Calculated properties

r2SCAN gives rhombohedral Hg2Zn3S2Te3 (space group R3m) a volume of 27.4 Å³/atom.
HSE06 gives YScGe2O7 (space group C2) (-0.8% biaxial strain in the (001) plane) a computed smallest direct gap of 6.073 eV, an energy relative to the unstrained cell of 1.080 meV/atom and a mean in-plane stress, positive in tension of -1.671 GPa.
r2SCAN predicts that tetragonal V2CuAl (space group P4/mmm) has a formation energy of -0.17 eV/atom.
rVV10 predicts that trigonal Ga4Te3Se (space group P3m1) (+1.5% shear, axes [0001] and [11-20]) has an energy relative to the unstrained cell of 0.166 meV/atom and a shear stress of 0.118 GPa.
r2SCAN predicts that HfRuIrIn (space group F-43m) has a density of states within about 0.2 eV of the Fermi level of 0.110 states/eV per atom.
LDA predicts that tetragonal ZrTi2AgN (space group P4/mmm) (under uniaxial strain of -1% in the [110] direction) has a density of states within about 0.2 eV of the Fermi level of 0.908 states/eV per atom, an energy relative to the unstrained cell of 1.116 meV/atom and a uniaxial stress, positive in tension of -2.418 GPa.
PET-MAD-S 1.6+D3(BJ) (machine-learned potential) predicts that monoclinic C3BrN (space group P2_1/m) (external pressure of 2 GPa) has a volume of 16.4 Å³/atom.
PBEsol predicts that rhombohedral Ca2ScBiO6 (space group R-3) has a bulk modulus of 125 GPa.
PET-MAD-S 1.6 (machine-learned potential) predicts that trigonal InCdGaF6 (space group P312) (+3.6% (0001) biaxial strain) has a volume of 17.2 Å³/atom.
PBEsol gives cubic ZrPd2Ga (space group Fm-3m) a volume of 16.2 Å³/atom.
PBEsol predicts that hexagonal Ca3Ag (space group P-6m2) has a lowest optical phonon at the zone centre (negative if imaginary) of 57.16 cm⁻¹.
DD-RSH-CAM gives tetragonal AgCuAl2Te4 (space group I-42m) a computed band gap of 1.48 eV.